a MoSe$_{2}$(bottom)/MoSe$_{2}$(middle)/WSe$_{2}$(top) trilayer in AbA CaC AcA registry (bottom-up stacking notation, uppercase anions, strained into a commensurate 1×1 cell) was studied in HSE06 on r2SCAN+rVV10 geometries (remark: not checked against measurements), where its Γ-point valence band edge referenced to the upper vacuum level equals -5.408 eV, its fraction of the VBM state localized on layer 1 from the bottom equals 16 %, its fraction of the VBM state localized on layer 2 from the bottom equals 52 %, its fraction of the VBM state localized on layer 3 from the bottom equals 32 %, its K-valley conduction band edge E$_{c}$ relative to the vacuum level on the upper side equals -3.782 eV and its wavefunction weight on layer 1 from the bottom at the conduction band edge E$_{c}$ equals 0.00 %. a free pair of neutral manganese and thallium atoms (lowest state identified, spin-unrestricted SCF) was studied in scalar-relativistic MP2 (remark: unlike r2SCAN's), where its N$_{α}$ − N$_{β}$ at R = 2 Å equals 8. Within harmonic transition-state theory on RPBE//rev-vdW-DF2, the bond scission of adsorbed N$_{2}$H$_{4}$ that gives NH$_{2}$NH* and H* on molybdenum (111) is found to have a decadic logarithm of the forward rate coefficient in s⁻¹ at 200 °C of 8.4, a decadic logarithm of the forward rate coefficient in s⁻¹ at 300 °C of 9.2, a decadic logarithm of the forward rate coefficient in s⁻¹ at 400 °C of 9.7, a log10 of the reverse rate constant in s⁻¹ at 300 °C, per site at unit coverages of -1.3 and a base-10 logarithm of the reactive sticking coefficient at 300 °C of -2.1. Interstitial C in In4AsP3 (P-43m) (an ordered alloy) was studied in r2SCAN+rVV10 with HSE06 band edges (remark: a lower state may be missing), where its lower limit of the stable charge states equals 0.00 e. Within ωB97X-D3(BJ), the abstraction reaction NbF$_{5}$ + SiH$_{3}$ → NbF$_{4}$ + SiH$_{3}$F in the gas phase is found to have an entropy of activation at 298 K and 1 bar (doublet pathway, from separated reactants) of -144.0 J/(mol K) and a zero-point energy of the doublet transition state relative to the separated reactants of 7.6 kJ mol⁻¹. Al substituting for Ti at the (001) stacking fault in titanium disilicide (Fddd, no. 70) (1/4[110] translation, with b the shortest axis and c the longest) was studied in r²SCAN (remark: not checked against measurements), where its segregation energy at the site closest to the fault plane (negative = bound) equals -0.180 eV. P21/c HfO$_{2}$ co-doped with 12.5% Sc on the cation sublattice and 6.25% F on the anion sublattice (σ = 0, single SQS configuration, Hf$_{28}$Sc$_{4}$O$_{60}$F$_{4}$) was studied in r2SCAN+rVV10, where its mean static relative permittivity at constant strain equals 16.5, its smallest principal component of the clamped static dielectric tensor equals 14.1, its median principal value of the static relative permittivity tensor, constant strain equals 17.3 and its largest principal low-frequency dielectric constant, clamped (fixed strain) equals 18.1. An oxygen divacancy (v$_\text{O}$–v$_\text{O}$) in alpha-quartz silicon dioxide (charge +1, spin 1/2, about C1 symmetry, nucleus: O with 2 Si at 1.61 to 1.64 Å, 1.64 Å from the atom with the most spin, the lower in isotropic coupling's size of 2 such) was studied in r2SCAN on HSE06 geometries (remark: this charge is never the stable one; in a test radical the isotropic part was over 25% off the all-electron value), where its Fermi contact hyperfine coupling a$_{iso}$ of ¹⁷O equals -25.5 MHz and its ¹⁷O anisotropic HFCC A$_{aniso}$ (A∥ = A$_{iso}$ + 2A_aniso) equals -11.1 MHz. Within r2SCAN + dilute-defect thermodynamics with r2SCAN vibrations, a missing Al atom (v$_\text{Al}$) in Al$_{2}$Ca (Fd-3m, no. 227) (remark: this method missed its lab check on diffusion in compounds) is found to have a log10 of the equilibrium defect concentration per lattice site at 400 °C in the stoichiometric crystal of -9.0, a log₁₀ of the thermal-equilibrium defect concentration per lattice site at 400 °C for an 0.2 at.% Al excess of -11.2 and a log₁₀ of the thermal-equilibrium defect concentration per lattice site at 400 °C for an 0.2 at.% Ca excess of -5.8. Within r2SCAN+rVV10//rev-vdW-DF2, the reaction Co(acac)2(g) + 2/3 Si3H8(g) → CoSi2(s) + 3 C2H2(g) + 4 CO(g) + 20/3 H2(g) (acac: acetylacetonate) (remark: this method missed its lab check, putting depositions too far uphill) is found to have a reaction energy (electronic) of 12.89 eV, a reaction free energy at 200 °C with each gas at 1 bar of 3.48 eV, a reaction free energy at 300 °C with each gas at 1 bar of 1.84 eV and a reaction free energy at 400 °C with each gas at 1 bar of 0.18 eV. a single Ru adatom on the W(110) surface whose outermost layer is one-quarter Ge was studied in GGA-PBEsol (remark: the same calculation in r2SCAN+rVV10 missed its lab check on metal adatoms; the added element's arrangement is assumed), where its adsorption energy referenced to the isolated gas-phase atom (negative if bound) equals -6.814 eV. Within r²SCAN, a Ga atom (neighbours O at 1.84, 1.86 and 1.91 Å; H at 1.60 Å; nearest metal Ga at 2.84 Å; 1.6 Å from the defect) at an O vacancy holding one H (charge +1; as H on metal; the missing O was bonded to 1 In and 3 Ga; nearest metals Ga at 1.6 Å, Ga at 2.3 Å, In at 2.4 Å, Ga at 2.5 Å and Ga at 3.1 Å) in amorphous mixed oxide of indium, gallium and zinc in the atomic proportions 1:3:2 (remark: not checked against measurements; a learned potential made the glass; without the cell's charged background, about 0.2 eV higher per unit of positive charge; with the core hole its sign may differ) is found to have an initial-state Ga 1s binding energy relative to the average for gallium in the defect-free film of 0.35 eV and an initial-state chemical shift of the Ga 1s XPS binding energy from the same atom's defect-free value of 0.20 eV. An O atom (bonded to 2 Ga and 1 Zn at 1.82 to 2.05 Å) in amorphous mixed oxide of indium, gallium and zinc in the atomic proportions 1:2:1 (defect-free quenched configuration #3) was studied in LAK on r2SCAN geometries (remark: such values missed their lab check; a learned potential made the glass), where its ¹⁷O NMR quadrupolar coupling parameter C_Q equals 4.56 MHz. Within PBEsol ΔSCF on r2SCAN+rVV10 geometries, a surface Si atom (bonded to C and 2 Si, and to O of the adsorbate; 1.6 Å below the adsorbate-free surface's top heavy atom) beside reacted H2O2 (split into H2O (with no bond to the surface) and O (on Si)) on CH$_{3}$-terminated Si(111) (one CH$_{3}$ per surface Si atom) (adsorption density 0.87 nm⁻²) (remark: other products may be lower) is found to have a Si 2p3/2 binding energy (referenced to the vacuum level of the adsorbate-free surface, calibrated to one measured line) of 103.95 eV and a binding energy offset of the silicon 2p3/2 photoemission peak from the substrate's own peak of 0.75 eV. Within r²SCAN, an unsupported 1.67-nm-thick nanosheet with (001) faces, made of nickel monosilicide (Pnma, no. 62) (24 atomic layers thick, terminated on each side by Si 0.59 Å above the next Ni plane before relaxation, current in the [100] direction at 300 K) (remark: not checked against measurements; a slightly lower magnetic state may exist) is found to have a G$_{ball}$/W of 10.9 G₀/nm, a ballistic conductance per unit area of 0.503 ×10¹⁵ S/m², a ballistic conductance per unit area normalised by its bulk value of 0.778 and a conductivity ratio σ/σ$_{bulk}$ assuming equal, constant relaxation times of 0.586. gaseous BMe3 was studied in PBE0-D3(BJ), where its central-atom-to-ligand B-C distance equals 1.568 Å, its intrinsic atomic orbital (IAO) charge of the central B atom equals 0.41 e and its net atomic charge of the central boron atom by Bader partitioning equals 2.01 e. Within LAK on r2SCAN geometries, an O atom (bonded to 2 In and 2 Zn; 3.83 Å from the defect) at interstitial H (charge +1; as a hydroxyl; nearest metals In at 2.6 Å, Zn at 2.6 Å, In at 2.7 Å, In at 2.9 Å and In at 3.0 Å) in non-crystalline In-Zn oxide of metal composition In:Zn = 1:1 (remark: such values missed their lab check; a learned potential made the glass; includes a lasting rearrangement of the glass) is found to have a ¹⁷O NMR quadrupolar coupling parameter C_Q of -2.45 MHz. non-polar orthorhombic (Pbcn) HfO2 with Ta on 6.25% of the cation sites and N on 3.12% of the anion sites (stress-free, one quasi-random Hf30Ta2O62N2 cell) was studied in r2SCAN+rVV10, where its mean Ta charge state from Bader partitioning, positive for electron loss equals 2.92 e, its mean Hf charge state from Bader partitioning, positive for electron loss equals 2.74 e, its mean O charge state from Bader partitioning, positive for electron loss equals -1.37 e and its mean N charge state from Bader partitioning, positive for electron loss equals -1.63 e. Within r2SCAN+rVV10//rev-vdW-DF2, Al(CH$_{3}$)(ads) on Ru(10-11) (in-plane cell area 0.93 nm²) (remark: not checked against measurements) is found to have an E$_{f}$ per adsorbate at 9.7 nm⁻² (average, referenced to Al(s), CH$_{4}$(g) and H$_{2}$(g)) of -1.30 eV and an E$_{f}$ per adsorbate at 10.8 nm⁻² (average, referenced to Al(s), CH$_{4}$(g) and H$_{2}$(g)) of -1.10 eV. Within ωB97M-V//ωB97X-D3(BJ), the gas-phase fragmentation of the rearranged HfH$_{2}$F$_{2}$⁺ cation to H⁺ and neutral HfHF$_{2}$ (remark: not checked against measurements) is found to have a dissociation energy at 0 K of 7.50 eV. gaseous IrH(CO)3⁺ (doublet, cation of: tricarbonylhydridoiridium) was studied in ωB97X-D3(BJ), where its zero-point energy E$_{ZP}$ equals 0.913 eV, its lowest harmonic vibrational wavenumber equals 81 cm⁻¹ and its highest harmonic frequency ω$_{max}$ equals 2341 cm⁻¹. a free pair of neutral arsenic and iodine atoms (lowest-lying state found, central collision (b = 0), energy in the centre-of-mass frame) was studied in scalar-relativistic ωB97M-V (remark: not checked against measurements), where its minimum approach distance at an energy of 1 eV equals 1.976 Å, its minimum approach distance at an energy of 3 eV equals 1.886 Å, its minimum approach distance at an energy of 10 eV equals 1.705 Å, its minimum approach distance at an energy of 30 eV equals 1.472 Å, its minimum approach distance at an energy of 100 eV equals 1.173 Å and its minimum approach distance at an energy of 300 eV equals 0.915 Å. A Zn atom (bonded to 5 O; 3.53 Å from the defect) at interstitial H (charge -1; as a hydroxyl; nearest metals In at 2.3 Å, Zn at 2.4 Å, Zn at 2.5 Å, Zn at 2.5 Å and Zn at 2.6 Å) in non-crystalline In-Zn oxide of metal composition In:Zn = 1:5 was studied in LAK on r2SCAN geometries (remark: such values missed their lab check; a learned potential made the glass; metals trap two of the electrons, and in HSE06 such forms are almost never as stable as charge +1; the sign means little, as η is near 1), where its C_Q (e²qQ/h) of ⁶⁷Zn equals 22.2 MHz. zirconium boride (P6/mmm, no. 191) (AlB$_{2}$ prototype, fully relaxed shear in the (11-20)[0001] slip system) was studied in RPBE (remark: not checked against measurements; in r2SCAN an instability sets in before the peak), where its shear strain (engineering) at peak stress equals 28 %. Within HSE06 on r2SCAN geometries, a Zn atom (bonded to 4 O; 2.79 Å from the defect) at an O vacancy holding one H (charge -1; as H on metal; the missing O was bonded to 1 In and 2 Zn; nearest metals Zn at 1.8 Å, In at 2.1 Å, Zn at 2.8 Å, Zn at 2.8 Å and Zn at 3.0 Å) in amorphous mixed oxide of indium, gallium and zinc in the atomic proportions 1:3:6 (remark: such values missed their lab check; a learned potential made the glass; it may ionize in a larger cell; metals trap two of the electrons, and in HSE06 such forms are almost never as stable as charge +1) is found to have a C_Q (e²qQ/h) of ⁶⁷Zn of 17.5 MHz. the surface reaction cyclo[CH(SiCl)CHCHCHCH]* → cyclo[CH(Si)CHCHCHCH]* + Cl* over the Si-terminated (111) plane of NiSi$_{2}$ was studied in optB88-vdW//rev-vdW-DF2 (remark: not checked against measurements), where its energy of reaction with all species adsorbed separately equals -0.06 eV. An In atom (bonded to 5 O at 2.06 to 2.27 Å) in amorphous In-Ga-Zn oxide (In:Ga:Zn = 5:1:3) (defect-free, quenched sample 2) was studied in HSE06 on r2SCAN geometries (remark: such values missed their lab check, which had only other elements; a learned potential made the glass), where its indium-115 quadrupolar coupling C_Q equals 230 MHz. Within GGA-PBEsol, randomly located silicon vacancy defects (V_Si) in moly disilicide (I4/mmm, no. 139) (9% of Si sites, equivalent to 5.8 per 100 total lattice sites) is found to have a shortest Mo–Mo distance of 2.66 Å, a shortest Mo–Si distance of 2.44 Å and a shortest Si–Si distance of 2.49 Å. the gas-phase ion-pair dissociation e⁻ + RuI$_{2}$(CO)$_{4}$ → RuI(CO)$_{4}$⁺ + I⁻ + e⁻ was studied in ωB97M-V//ωB97X-D3(BJ) (remark: not checked against measurements), where its thermochemical onset at 0 K equals 6.69 eV. an interstitial H2 molecule in amorphous InGaZnO4 (cooled at 3 K/ps) (mean over sites beside voids) was studied in r2SCAN + transition-state theory (remark: a learned potential made the glass; not checked against measurements), where its log10 of the lowest-barrier hop rate per second, H$_{2}$ → H on metal + hydroxyl, charge 0, 100 °C equals 4.9, its log10 of the lowest-barrier hop rate per second, H$_{2}$ → H on metal + hydroxyl, charge 0, 250 °C equals 7.0 and its log10 of the lowest-barrier hop rate per second, H$_{2}$ → H on metal + hydroxyl, charge 0, 400 °C equals 8.1. Within LDA, ZrO$_{2}$:Ti (Pca2₁, Ti on 6.25% of cation sites) ((111) layer strained biaxially by +3%, random alloy modelled by a single Zr$_{30}$Ti$_{2}$O$_{64}$ SQS, no domain walls, long axis as 1 and polarization direction as 3, fluorite taken as the nonpolar reference) (remark: not checked against measurements) is found to have a stress-form piezoelectric constant (e33) of -2.79 C/m2, a stress-form piezoelectric constant (e31) of -3.66 C/m2, a stress-form piezoelectric constant (e32) of -3.55 C/m2, a stress-form piezoelectric constant (e15) of -0.57 C/m2 and a stress-form piezoelectric constant (e24) of 0.96 C/m2. SiGe cluster model GeH(SiH$_{3}$)$_{2}$-H undergoing Ge-H oxidation by H$_{2}$O$_{2}$ in water (one-step oxidation, [etchant] = 1 M, 3 extra explicit H2O) was studied in ωB97M-V/C-PCM//B3LYP-D4 (remark: this method missed its lab check), where its ΔG$_{RC}$ relative to isolated reactants (T = 25 °C) equals 39.5 kJ mol⁻¹ and its Gibbs energy ΔG of the post-reactive complex relative to the reactants at infinite separation (25 °C) equals -326.1 kJ mol⁻¹.